We ran PBE+D3(BJ) on an isolated sheet of Hf₂TiSnS₈ (hafnium titanium tin sulfide) (Pm) (2-layer slab) (remark: doubtful) and found that its valence band maximum below the vacuum level is 6.38 eV.
We ran MACE-MPA-0 (machine-learned potential) on intermetallic PtCu₄(001) (Immm) (19.7 Å thick film) and found that its surface energy is 1.62 J/m^2.
We ran PBE on the (100) surface of MgTiO3 (C2/m) (6.3 Å film) and found that its surface energy is 0.23 J/m^2.
We ran r²SCAN+rVV10 on a neutral vacancy on the chromium sublattice (VCr) in rhombohedral CrCl₃ (simulation box of 32 atoms) and found that its average outward movement of the atoms coordinating the defect site is 0.067 Å and its maximum atomic displacement in the host lattice is 0.165 Å.
We ran LDA on a (100)-oriented surface of InAlO₃ (indium aluminum oxide) (C2/m) (19.2 Å thick film) and found that its calculated VBM–CBM gap is 2.20 eV.
We ran PBEsol on a neutral vacancy on the palladium sublattice (VPd) in Heusler LiPd₂Ga (vs. pure elements, 32 atoms/cell) and found that its formation enthalpy is 1.48 eV.
We ran PBE on a neutral H interstitial in Al2PAs (P3m1) (36-atom cell) (remark: doubtful) and found that its total magnetization of the cell is 0.498 μB and its maximum spin magnetic moment on a single atom is 0.091 μB.
We ran WC on intermetallic MoRh (R3̄m) (-1% biaxial strain in the (0001) plane ({111} of the parent cubic lattice)) and found that its DOS near EF (about ±0.4 eV) is 0.948 states/eV per atom.
When trirutile MgTa₂O₆ is calculated with PBE (remark: doubtful: it includes the strain energy of another functional's geometry), the heat of formation is -2.89 eV atom⁻¹.
We ran PBEsol on nitrogen replacing carbon (NC) (next to 3 Nb and 1 Si) in C2 Nb1 Si1 (P3m1) (6.25% N doping) and found that its DOS near EF (about ±0.4 eV) is 0.352 states/eV per atom.
We ran r2SCAN on a neutral vacancy on the sodium sublattice (VNa) in intermetallic NaIn₂ (P6/mmm) (supercell size: 36 atoms, chemical potential limit: Na-rich) (remark: doubtful: it includes the strain energy of another functional's geometry) and found that its formation enthalpy is 0.99 eV.
We ran PBEsol on a (100)-oriented surface of InSb (indium antimonide) (Imm2) (8.4 Å thick film) and found that its average nearest-neighbor distance is 3.025 Å, its extent of the slab's atomic coordinates along the surface normal is 5.903 Å and its minimum distance between any two atoms is 3.007 Å.
When a sheet of TiPtSe2Te2 (Cm) (1 layer) is calculated with r²SCAN+D3(BJ), the cleavage energy is 0.41 J/m^2.
When As1 P1 Sn2 (P4/mmm) is calculated with PBE+D3(BJ), the B0 is 74 GPa.
We ran PBE on a neutral F interstitial in Ga4AlPSb4 (Cm) (30-atom cell) and found that its maximum atomic displacement in the host lattice is 0.472 Å.
When a neutral vacancy on the germanium sublattice (VGe) (site 4 of 5) in Ge5 Si4 Sn1 (Cm) (vs. pure elements, 30 atoms/cell) is calculated with PBEsol, the formation enthalpy is 2.71 eV.